Calculated properties

Q: What does r2SCAN shifted to the HSE06 gap give for BaBiAsO6 (P312)?
A: The ordinary-ray index of refraction at a wavelength of 589 nm is 2.05 and the c-axis refractive index at 589 nm is 1.91.

Task: estimate the r2SCAN+U shifted to the HSE06 gap result for the potassium gallium uranium chloride KGaUCl6 (P-31c).
Answer: ordinary-ray index of refraction at a wavelength of 589 nm 1.78 and c-axis refractive index at 589 nm 1.72

Task: estimate the r2SCAN+U shifted to the HSE06 gap result for K3Co2PaO6 (C2/m).
Answer: refractive index n for 589 nm light polarised normal to (001) 1.87, n_b(589 nm) 1.97 and index of refraction along a at a wavelength of 589 nm 1.97

Task: estimate the r2SCAN+U shifted to the HSE06 gap result for Li3FeV(PO4)2F2 (P-1).
Answer: refractive index at 13° from [001] at a wavelength of 589 nm 1.65, real part of the refractive index at 589 nm with the electric field 37° off the b axis 1.72 and n (λ = 589 nm, E at 39° to a) 1.79

Q: What does r2SCAN shifted to the HSE06 gap give for Na3(HSO4)(SO4) (P2_1/c)?
A: The refractive index at 47° from [001] at a wavelength of 589 nm is 1.49, the n (λ = 589 nm, E at 28° to a) is 1.50 and the n_b(589 nm) is 1.50.
Experiment gives Na3(HSO4)(SO4) (P21/c) a refractive index of 1.459 (at 589 nm, least principal value).

Q: What does r2SCAN+rVV10 shifted to the HSE06 gap give for (O2)Sb(Cl2)F6 (P-1)?
A: The refractive index at 43° from [001] at a wavelength of 589 nm is 1.48, the n (λ = 589 nm, E at 36° to a) is 1.88 and the real part of the refractive index at 589 nm with the electric field 45° off the b axis is 2.19.

Task: estimate the r2SCAN+rVV10 shifted to the HSE06 gap result for C22H18Cl2N2Pd (P-1).
Answer: refractive index (589 nm, nearly ⊥ bc plane) 1.67, real part of the refractive index at 589 nm with the electric field 35° off the b axis 1.93 and refractive index at 23° from [001] at a wavelength of 589 nm 2.04

Q: What does r2SCAN+U shifted to the HSE06 gap give for FeVO4·H2O (P-1)?
A: The real part of the refractive index at 589 nm with the electric field 27° off the b axis is 2.08, the refractive index at 35° from [001] at a wavelength of 589 nm is 2.13 and the refractive index at 59° from [001] at a wavelength of 589 nm is 2.16.

Task: estimate the r2SCAN+rVV10 shifted to the HSE06 gap result for KSbCl6 (C2/c).
Answer: refractive index at 4° from [001] at a wavelength of 589 nm 1.81, n_b(589 nm) 1.83 and refractive index (589 nm, nearly ⊥ bc plane) 1.83

Task: estimate the r2SCAN+rVV10 shifted to the HSE06 gap result for the thulium yttrium silver telluride TmYAg2Te4 (Cmm2).
Answer: index of refraction along a at a wavelength of 589 nm 3.75, n_b(589 nm) 3.75 and c-axis refractive index at 589 nm 3.67

Task: estimate the r2SCAN+rVV10 shifted to the HSE06 gap result for CsUOBr4 (C2/m).
Answer: n_b(589 nm) 1.86, n (λ = 589 nm, E at 35° to a) 1.97 and refractive index at 15° from [001] at a wavelength of 589 nm 2.01

Q: What does r2SCAN shifted to the HSE06 gap give for KGaCr2O8 (C2/m)?
A: The refractive index (589 nm, nearly ⊥ bc plane) is 2.04, the n_b(589 nm) is 2.09 and the refractive index at 9° from [001] at a wavelength of 589 nm is 2.09.

Q: What does r2SCAN+rVV10 shifted to the HSE06 gap give for CsBCl3 (Pnnm)?
A: The index of refraction along a at a wavelength of 589 nm is 1.70, the n_b(589 nm) is 1.73 and the c-axis refractive index at 589 nm is 1.75.

Task: estimate the r2SCAN shifted to the HSE06 gap result for monoclinic Pm2O3.
Answer: n (λ = 589 nm, E at 14° to a) 2.01, refractive index at 24° from [001] at a wavelength of 589 nm 2.06 and n_b(589 nm) 2.06

Q: What does r2SCAN+U+rVV10 shifted to the HSE06 gap give for the thallium silver molybdenum bromide TlAg2MoBr8 (P-1)?
A: The real part of the refractive index at 589 nm with the electric field 24° off the b axis is 2.20, the n (λ = 589 nm, E at 30° to a) is 2.34 and the refractive index at 14° from [001] at a wavelength of 589 nm is 2.36.

Task: estimate the r2SCAN+U shifted to the HSE06 gap result for Ca3Fe2O6 (I4/mmm).
Answer: ordinary-ray index of refraction at a wavelength of 589 nm 2.15 and c-axis refractive index at 589 nm 2.04

Q: What does r2SCAN shifted to the HSE06 gap give for K2IrCl4F2 (I4/mmm)?
A: The ordinary-ray index of refraction at a wavelength of 589 nm is 1.88 and the c-axis refractive index at 589 nm is 1.73.

Task: estimate the r2SCAN+rVV10 shifted to the HSE06 gap result for Ni(NH3)4(SCN)2 (C2/m).
Answer: n_b(589 nm) 1.59, refractive index at 35° from [001] at a wavelength of 589 nm 1.60 and n (λ = 589 nm, E at 47° to a) 2.00

Q: What does r2SCAN+U shifted to the HSE06 gap give for Co2Te3O8 (C2/c)?
A: The n (λ = 589 nm, E at 34° to a) is 2.05, the n_b(589 nm) is 2.07 and the refractive index at 26° from [001] at a wavelength of 589 nm is 2.19.

Q: What does r2SCAN+U shifted to the HSE06 gap give for the potassium cerium chloride K3CeCl6 (R-3)?
A: The ordinary-ray index of refraction at a wavelength of 589 nm is 1.51 and the c-axis refractive index at 589 nm is 1.52.

Q: What does r2SCAN shifted to the HSE06 gap+SOC give for BiTeI (P3m1)?
A: The ordinary-ray index of refraction at a wavelength of 589 nm is 4.18 and the c-axis refractive index at 589 nm is 4.23.

Task: estimate the r2SCAN shifted to the HSE06 gap result for Na2SiTeO6 (R3).
Answer: ordinary-ray index of refraction at a wavelength of 589 nm 1.77 and c-axis refractive index at 589 nm 1.69

Q: What does r2SCAN+rVV10 shifted to the HSE06 gap give for the potassium mercury aluminum selenide KHg2AlSe4 (I222)?
A: The index of refraction along a at a wavelength of 589 nm is 2.95, the n_b(589 nm) is 2.71 and the c-axis refractive index at 589 nm is 2.37.

Task: estimate the r2SCAN+rVV10 shifted to the HSE06 gap result for the strontium bismuth oxide Sr5Bi2O2 (P4/mmm).
Answer: ordinary-ray index of refraction at a wavelength of 589 nm 3.20 and c-axis refractive index at 589 nm 3.13

Task: estimate the r2SCAN shifted to the HSE06 gap result for ordered CaSe0.5S0.5 (P4/mmm).
Answer: ordinary-ray index of refraction at a wavelength of 589 nm 2.28 and c-axis refractive index at 589 nm 2.27

Q: What does r2SCAN+rVV10 shifted to the HSE06 gap give for SrCdGeSe4 (Ama2)?
A: The index of refraction along a at a wavelength of 589 nm is 2.54, the n_b(589 nm) is 2.60 and the c-axis refractive index at 589 nm is 2.79.

Task: estimate the r2SCAN shifted to the HSE06 gap result for Na2UTe2O10 (C2/m).
Answer: refractive index at 23° from [001] at a wavelength of 589 nm 1.85, n_b(589 nm) 1.89 and n (λ = 589 nm, E at 21° to a) 1.92

Q: What does r2SCAN+rVV10 shifted to the HSE06 gap give for the cesium rubidium strontium bromide Cs2RbSr2Br7 (I4/mmm)?
A: The ordinary-ray index of refraction at a wavelength of 589 nm is 1.67 and the c-axis refractive index at 589 nm is 1.68.

Q: What does r2SCAN shifted to the HSE06 gap give for the barium lutetium oxide Ba3Lu4O9 (R32)?
A: The ordinary-ray index of refraction at a wavelength of 589 nm is 1.98 and the c-axis refractive index at 589 nm is 2.02.

Task: estimate the r2SCAN shifted to the HSE06 gap result for the potassium magnesium hydride K4MgH6 (P4/mnc).
Answer: ordinary-ray index of refraction at a wavelength of 589 nm 1.66 and c-axis refractive index at 589 nm 1.65

Q: What does r2SCAN+rVV10 shifted to the HSE06 gap give for C4H4Li2O6 (C222_1)?
A: The index of refraction along a at a wavelength of 589 nm is 1.60, the n_b(589 nm) is 1.61 and the c-axis refractive index at 589 nm is 1.52.

Q: What does r2SCAN+rVV10 shifted to the HSE06 gap give for the calcium magnesium tin telluride Ca2MgSn3Te6 (C2/m)?
A: The n (λ = 589 nm, E at 25° to a) is 4.38, the refractive index at 39° from [001] at a wavelength of 589 nm is 4.60 and the n_b(589 nm) is 4.72.